Computed values

- InGaZnO4 in the amorphous state, O atom (neighbours Ga at 1.93 Å (which has 4 O), In at 2.16 Å (5 O), In at 2.17 Å (6 O), In at 2.34 Å (6 O); 2.5 Å from the defect) at an O vacancy (charge 0; the missing O was bonded to 3 In and 1 Ga; nearest metals In at 1.8 Å, In at 2.0 Å, In at 2.2 Å, Ga at 2.4 Å and Ga at 3.3 Å), broadened by 1 eV, energy scale aligned to the experimental peak of ZnO: r²SCAN with a full core hole (remark: not checked against measurements; a learned potential made the glass) oxygen K-edge photoabsorption cross section at peak 1 of 3 1.10 Mb, oxygen K-edge photoabsorption cross section at peak 2 of 3 0.74 Mb, absolute height of the 3rd of 3 oxygen K-edge absorption peaks 0.70 Mb
- amorphous oxide of In and Ga in the atomic ratio 1:1, O atom (neighbours Ga at 1.88 Å (which has 5 O), Ga at 2.05 Å (5 O), In at 2.10 Å (5 O), In at 2.37 Å (6 O)), quenched, defect-free, sample ID 3, 1 eV broadening applied, energy calibrant: measured ZnO peak: r²SCAN with half a core hole (remark: not checked against measurements; a learned potential made the glass) oxygen K-edge photoabsorption cross section at peak 1 of 3 1.19 Mb, oxygen K-edge photoabsorption cross section at peak 2 of 3 1.02 Mb, absolute height of the 3rd of 3 oxygen K-edge absorption peaks 0.53 Mb
- In-Ga-Zn oxide (amorphous, 1:2:1 metal atomic ratio), O atom (neighbours Ga at 1.87 Å (which has 4 O), In at 2.11 Å (5 O), In at 2.22 Å (6 O), In at 2.58 Å (4 O); 2.07 Å from the defect) at an O vacancy (charge 0; the missing O was bonded to 3 In and 1 Ga; nearest metals In at 1.3 Å, Ga at 2.0 Å, In at 2.4 Å, In at 2.5 Å and Zn at 3.1 Å), broadened by 1 eV, energy scale aligned to the experimental peak of ZnO: r²SCAN with half a core hole (remark: not checked against measurements; a learned potential made the glass) oxygen K-edge photoabsorption cross section at peak 1 of 3 1.21 Mb, oxygen K-edge photoabsorption cross section at peak 2 of 3 0.75 Mb, absolute height of the 3rd of 3 oxygen K-edge absorption peaks 0.96 Mb
- In-Ga-Zn oxide (amorphous, 3:1:2 metal atomic ratio), O atom (neighbours Ga at 2.02 Å (which has 6 O), In at 2.17 Å (6 O), In at 2.19 Å (6 O), In at 2.22 Å (6 O)), quenched, defect-free, sample ID 3, 1 eV broadening applied, energy calibrant: measured ZnO peak: r²SCAN with half a core hole (remark: not checked against measurements; a learned potential made the glass) oxygen K-edge photoabsorption cross section at peak 1 of 2 0.76 Mb, oxygen K-edge photoabsorption cross section at peak 2 of 2 1.35 Mb
- In-Ga-Zn oxide (amorphous, 2:1:2 metal atomic ratio), O atom (of a hydroxyl; neighbours Zn at 1.93 Å (which has 4 O), Zn at 2.07 Å (4 O), In at 2.43 Å (5 O); H at 0.979 Å; 0.98 Å from the defect) at interstitial H (charge +1; as a hydroxyl; nearest metals Zn at 2.4 Å, Zn at 2.5 Å, In at 2.8 Å, Ga at 3.0 Å and In at 3.1 Å), broadened by 1 eV, energy scale aligned to the experimental peak of ZnO: r²SCAN with a full core hole (remark: not checked against measurements; a learned potential made the glass) oxygen K-edge photoabsorption cross section at peak 1 of 3 1.44 Mb, oxygen K-edge photoabsorption cross section at peak 2 of 3 1.43 Mb, absolute height of the 3rd of 3 oxygen K-edge absorption peaks 0.40 Mb
- In-Ga-Zn oxide (amorphous, 1:3:2 metal atomic ratio), O atom (neighbours Ga at 1.84 Å (which has 5 O), Ga at 1.85 Å (4 O), In at 2.21 Å (5 O)), quenched structure 2 without defects, reorganized into a lower-energy form, spectrum broadened by 1 eV, energy scale aligned using the measured ZnO peak: LAK with a full core hole on r²SCAN geometries (remark: not checked against measurements; a learned potential made the glass) oxygen K-edge photoabsorption cross section at peak 1 of 4 1.03 Mb, oxygen K-edge photoabsorption cross section at peak 2 of 4 0.84 Mb, absolute height of the 3rd of 4 oxygen K-edge absorption peaks 0.60 Mb, O K-edge XAS peak cross-section (peak 4 of 4) 0.42 Mb
- amorphous In-Ga-Zn oxide (In:Ga:Zn = 4:2:3), O atom (neighbours In at 2.10 Å (which has 5 O), Zn at 2.13 Å (4 O), In at 2.13 Å (6 O), In at 2.17 Å (5 O)), defect-free, quenched sample 3, 1 eV broadening, energy scale calibrated to ZnO's measured peak: r²SCAN with a full core hole (remark: not checked against measurements; a learned potential made the glass) oxygen K-edge photoabsorption cross section at peak 1 of 3 0.98 Mb, oxygen K-edge photoabsorption cross section at peak 2 of 3 0.79 Mb, absolute height of the 3rd of 3 oxygen K-edge absorption peaks 0.47 Mb
- amorphous In-Ga-Zn oxide (In:Ga:Zn = 4:1:1), O atom (neighbours Ga at 1.87 Å (which has 5 O), In at 2.08 Å (6 O), In at 2.14 Å (5 O); 2.56 Å from the defect) at an O vacancy (charge 0; the missing O was bonded to 3 In and 1 Zn; nearest metals In at 1.7 Å, In at 2.1 Å, Zn at 2.3 Å, In at 2.4 Å and Zn at 3.3 Å), 1 eV broadening, energy scale calibrated to ZnO's measured peak: r²SCAN with half a core hole (remark: not checked against measurements; a learned potential made the glass; it may ionize in a larger cell) oxygen K-edge photoabsorption cross section at peak 1 of 2 1.10 Mb, oxygen K-edge photoabsorption cross section at peak 2 of 2 0.46 Mb
- In2O3 in the amorphous state, O atom (neighbours In at 2.06 Å (which has 6 O), In at 2.11 Å (6 O), In at 2.17 Å (5 O)), quenched, defect-free, sample ID 3, 1 eV broadening applied, energy calibrant: measured ZnO peak: r²SCAN with a full core hole (remark: not checked against measurements; a learned potential made the glass) oxygen K-edge photoabsorption cross section at peak 1 of 3 1.03 Mb, oxygen K-edge photoabsorption cross section at peak 2 of 3 0.63 Mb, absolute height of the 3rd of 3 oxygen K-edge absorption peaks 0.68 Mb
- In-Ga-Zn oxide (amorphous, 1:1:2 metal atomic ratio), O atom (neighbours Ga at 1.82 Å (which has 4 O), Zn at 1.94 Å (4 O), In at 2.19 Å (5 O)), quenched structure 3 without defects, reorganized into a lower-energy form, spectrum broadened by 1 eV, energy scale aligned using the measured ZnO peak: r²SCAN with half a core hole (remark: not checked against measurements; a learned potential made the glass) oxygen K-edge photoabsorption cross section at peak 1 of 3 1.26 Mb, oxygen K-edge photoabsorption cross section at peak 2 of 3 1.04 Mb, absolute height of the 3rd of 3 oxygen K-edge absorption peaks 1.12 Mb
- In-Ga-Zn oxide (amorphous, 2:2:1 metal atomic ratio), O atom (neighbours Ga at 1.82 Å (which has 4 O), Zn at 2.04 Å (5 O), In at 2.20 Å (6 O)), quenched, defect-free, sample ID 1, 1 eV broadening applied, energy calibrant: measured ZnO peak: LAK with a full core hole on r²SCAN geometries (remark: not checked against measurements; a learned potential made the glass) oxygen K-edge photoabsorption cross section at peak 1 of 3 1.14 Mb, oxygen K-edge photoabsorption cross section at peak 2 of 3 0.89 Mb, absolute height of the 3rd of 3 oxygen K-edge absorption peaks 0.27 Mb
- In-Ga-Zn oxide (amorphous, 2:1:1 metal atomic ratio), O atom (neighbours In at 2.01 Å (which has 4 O), In at 2.09 Å (5 O), In at 2.12 Å (5 O)), quenched, defect-free, sample ID 1, 1 eV broadening applied, energy calibrant: measured ZnO peak: r²SCAN with half a core hole (remark: not checked against measurements; a learned potential made the glass) oxygen K-edge photoabsorption cross section at peak 1 of 3 0.86 Mb, oxygen K-edge photoabsorption cross section at peak 2 of 3 0.75 Mb, absolute height of the 3rd of 3 oxygen K-edge absorption peaks 0.98 Mb
- amorphous In-Zn oxide (In:Zn = 1:3), O atom (neighbours Zn at 2.04 Å (which has 4 O), Zn at 2.04 Å (5 O), In at 2.11 Å (6 O), In at 2.21 Å (6 O)), defect-free, quenched sample 2, 1 eV broadening, energy scale calibrated to ZnO's measured peak: r²SCAN with a full core hole (remark: not checked against measurements; a learned potential made the glass) oxygen K-edge photoabsorption cross section at peak 1 of 2 0.86 Mb, oxygen K-edge photoabsorption cross section at peak 2 of 2 0.96 Mb
- amorphous In-Ga-Zn oxide (In:Ga:Zn = 5:1:3), O atom (neighbours Ga at 1.89 Å (which has 5 O), Zn at 2.06 Å (5 O), In at 2.10 Å (6 O), In at 2.12 Å (5 O)), defect-free, quenched sample 3, 1 eV broadening, energy scale calibrated to ZnO's measured peak: r²SCAN with a full core hole (remark: not checked against measurements; a learned potential made the glass) oxygen K-edge photoabsorption cross section at peak 1 of 4 1.16 Mb, oxygen K-edge photoabsorption cross section at peak 2 of 4 0.60 Mb, absolute height of the 3rd of 4 oxygen K-edge absorption peaks 0.60 Mb, O K-edge XAS peak cross-section (peak 4 of 4) 0.59 Mb
- In-Ga-Zn oxide (amorphous, 5:1:6 metal atomic ratio), O atom (neighbours Ga at 1.86 Å (which has 4 O), Zn at 1.96 Å (4 O), In at 2.15 Å (5 O), Zn at 2.29 Å (4 O); 2.83 Å from the defect) at an O vacancy (charge +2; the missing O was bonded to 1 In, 1 Ga and 2 Zn; nearest metals In at 2.2 Å, Zn at 2.6 Å, Zn at 2.8 Å, Ga at 2.9 Å and Zn at 3.0 Å), broadened by 1 eV, energy scale aligned to the experimental peak of ZnO: r²SCAN with a full core hole (remark: not checked against measurements; a learned potential made the glass; the structure isn't a minimum in HSE06) oxygen K-edge photoabsorption cross section at peak 1 of 3 0.95 Mb, oxygen K-edge photoabsorption cross section at peak 2 of 3 1.02 Mb, absolute height of the 3rd of 3 oxygen K-edge absorption peaks 0.46 Mb
- Ga2O3 in the amorphous state, mean spectrum of 32 random O atoms, undefected, smeared by 1 eV, with the energy correction that puts the ZnO peak at its measured position: LAK with a full core hole on r²SCAN geometries (remark: not checked against measurements; a learned potential made the glass) X-ray absorption cross section at the single peak of the oxygen K edge 1.10 Mb
- In-Ga-Zn oxide (amorphous, 1:1:4 metal atomic ratio), O atom (neighbours Zn at 1.87 Å (which has 4 O), Zn at 1.94 Å (5 O), Zn at 2.03 Å (6 O), Ga at 2.04 Å (5 O)), quenched, defect-free, sample ID 3, 1 eV broadening applied, energy calibrant: measured ZnO peak: r²SCAN with half a core hole (remark: not checked against measurements; a learned potential made the glass) oxygen K-edge photoabsorption cross section at peak 1 of 4 0.96 Mb, oxygen K-edge photoabsorption cross section at peak 2 of 4 1.14 Mb, absolute height of the 3rd of 4 oxygen K-edge absorption peaks 0.80 Mb, O K-edge XAS peak cross-section (peak 4 of 4) 0.60 Mb